Simulation summary

Al₀.₇₅Sc₀.₂₅N (wurtzite), O content 6.25% of anion sites, compensating cation vacancies 2.08% of cation sites, (0001) film at +2% biaxial strain, one quasi-random Al35Sc12N45O3 cell, single domain by r2SCAN meta-GGA (remark: the same calculation in r2SCAN+rVV10 missed its lab check) -> piezoelectric constant d33,f of a clamped film (along its normal) 12.06 pm/V
polar orthorhombic Hf₀.₅Zr₀.₅O₂ (space group 29) with cation-site Sr at 3.12% and compensating O vacancies on 1.56% of the O sublattice, (111) film at -1% biaxial strain, one quasi-random Zr16Hf15SrO63 cell, single domain, axis 1 the long one and 3 along the polarization as counted from fluorite by DFT (PBEsol) (remark: not checked against measurements) -> piezoelectric constant d33,f of a clamped film (along its normal) -3.24 pm/V
polar orthorhombic Hf₀.₅Zr₀.₅O₂ (space group 29) with cation-site Ca at 9.38% and compensating O vacancies on 4.69% of the O sublattice, stress-free, one quasi-random Zr15Hf14Ca3O61 cell, single domain, axis 1 the long one and 3 along the polarization as counted from fluorite by DFT (PBEsol) (remark: not checked against measurements; a more distorted form of the stress-free polar phase is lower) -> piezoelectric constant d33,f of a clamped film (along c) -1.84 pm/V
polar orthorhombic HfO₂ (space group 29) with cation-site Ba at 3.12% and compensating O vacancies on 1.56% of the O sublattice, (111) film at +1% biaxial strain, one quasi-random Hf31BaO63 cell, single domain, axis 1 the long one and 3 along the polarization as counted from fluorite by r2SCAN meta-GGA (remark: not checked against measurements) -> piezoelectric constant d33,f of a clamped film (along its normal) -2.37 pm/V
wurtzite AlN doped with 33.3% Lu on the cation sites, (0001) film at +3% biaxial strain, one quasi-random Al32Lu16N48 cell, single domain by DFT (PBEsol) (remark: the same calculation in r2SCAN+rVV10 missed its lab check) -> piezoelectric constant d33,f of a clamped film (along its normal) 19.43 pm/V
polar orthorhombic Hf₀.₅Zr₀.₅O₂ (space group 29) with cation-site Er at 6.25% and compensating O vacancies on 1.56% of the O sublattice, (111) film at +2% biaxial strain, one quasi-random Hf15Zr15Er2O63 cell, single domain, axis 1 the long one and 3 along the polarization as counted from fluorite by DFT (PBEsol) (remark: not checked against measurements) -> piezoelectric constant d33,f of a clamped film (along its normal) 0.66 pm/V
Al,Si-codoped polar orthorhombic (Pca2_1) HfO₂ with Al on 6.25% and Si on 3.12% of the cation sites and compensating vacancies on 1.56% of the O sites, stress-free, one quasi-random Hf29Al2SiO63 cell, single domain, axis 1 the long one and 3 along the polarization as counted from fluorite by r²SCAN+rVV10 (remark: not checked against measurements) -> piezoelectric constant d33,f of a clamped film (along c) -6.04 pm/V
wurtzite Al0.67Sc0.33N with Ga on 16.7% of the cation sites, (0001) film at +3% biaxial strain, one quasi-random Al24Sc16Ga8N48 cell, single domain by r²SCAN+rVV10 (remark: this method missed its lab check) -> piezoelectric constant d33,f of a clamped film (along its normal) 21.65 pm/V
polar orthorhombic Hf₀.₅Zr₀.₅O₂ (space group 29) with cation-site Ca at 3.12% and compensating O vacancies on 1.56% of the O sublattice, (111) film at +2% biaxial strain, one quasi-random Zr16Hf15CaO63 cell, single domain, axis 1 the long one and 3 along the polarization as counted from fluorite by DFT-LDA (remark: not checked against measurements) -> piezoelectric constant d33,f of a clamped film (along its normal) 2.68 pm/V
wurtzite GaN doped with 33.3% Lu on the cation sites, (0001) film at -3% biaxial strain, one quasi-random Ga32Lu16N48 cell, single domain by DFT-LDA (remark: the same calculation in r2SCAN+rVV10 missed its lab check) -> piezoelectric constant d33,f of a clamped film (along its normal) 3.08 pm/V
columnar-ordered Sc-substituted wurtzite AlN (Sc on 50% of cation sites, filled columns parallel to the c axis), stress-free, Al24Sc24N48 cell, single domain by HSE06 hybrid DFT (remark: functionals disagree widely) -> piezoelectric constant d33,f of a clamped film (along c) 26.37 pm/V
polar orthorhombic ZrO₂ (space group 29) with cation-site Gd at 6.25% and compensating O vacancies on 1.56% of the O sublattice, (001) film at -3% biaxial strain, one quasi-random Zr30Gd2O63 cell, single domain, axis 1 the long one and 3 along the polarization as counted from fluorite by r2SCAN meta-GGA (remark: not checked against measurements; functionals disagree widely) -> piezoelectric constant d33,f of a clamped film (along its normal) 1.58 pm/V
polar orthorhombic ZrO₂ (space group 29) with cation-site Ca at 3.12% and compensating O vacancies on 1.56% of the O sublattice, (001) film at -1% biaxial strain, one quasi-random Zr31CaO63 cell, single domain, axis 1 the long one and 3 along the polarization as counted from fluorite by r2SCAN meta-GGA (remark: not checked against measurements) -> piezoelectric constant d33,f of a clamped film (along its normal) -2.46 pm/V
polar orthorhombic (Pca21) Hf0.5Zr0.5O2 with Y on 6.25% of the cation sites and compensating vacancies on 1.56% of the O sites, (111) film at 0% biaxial strain, one quasi-random Hf15Zr15Y2O63 cell, single domain, axis 1 the long one and 3 along the polarization as counted from fluorite by DFT (PBEsol) (remark: not checked against measurements) -> piezoelectric constant d33,f of a clamped film (along its normal) -1.79 pm/V
polar orthorhombic Hf₀.₅Zr₀.₅O₂ (space group 29) with cation-site Sc at 6.25% and compensating O vacancies on 1.56% of the O sublattice, (111) film at -2% biaxial strain, one quasi-random Hf15Zr15Sc2O63 cell, single domain, axis 1 the long one and 3 along the polarization as counted from fluorite by r²SCAN+rVV10 (remark: not checked against measurements) -> piezoelectric constant d33,f of a clamped film (along its normal) -2.70 pm/V
wurtzite Al₀.₇₅Sc₀.₂₅N doped with 8.33% B on the cation sites, (0001) film at -1% biaxial strain, one quasi-random Al32Sc12B4N48 cell, single domain by r2SCAN meta-GGA (remark: the same calculation in r2SCAN+rVV10 missed its lab check) -> piezoelectric constant d33,f of a clamped film (along its normal) 6.91 pm/V